First-principles data

With LDA against the same mixture, we obtain for NaLiMg2Cl6 [R3] (compare: mixture) a formation energy with respect to competing phases (LDA) of 27 meV/atom.